Computed values

| Formula | Symmetry | Method | Antiferromagnetic-to-paramagnetic transition temperature [K] | Magnetic transition temperature from mean-field theory (MFT) [K] | Weiss constant θ [K] | Spin wave (SW) bandwidth WSW [meV] | Highest magnon speed [km/s] |
|---|---|---|---|---|---|---|---|
| Mn₃SnCl₈ | R3̄m | r²SCAN+U+rVV10 | 7.4 | 13 | 8.7 | 2.2 | 0.18 |